Computed values

Calculations on the Nb_Au defect in Au with GGA-PBEsol (remark: this method missed its lab check) yield a ΔEf at a hydrostatic volume change ΔV/V0 = -1.5% of 11 meV, a ΔEf at a hydrostatic volume change ΔV/V0 = +1.5% of -10 meV, a formation energy shift under -2% in-plane biaxial strain on (111) of -57 meV, a formation energy shift under +2% in-plane biaxial strain on (111) of -61 meV, a strain-induced shift in formation energy, uniaxial stress along [100], ε = -1% of -4 meV and a strain-induced shift in formation energy, uniaxial stress along [100], ε = +1% of -6 meV.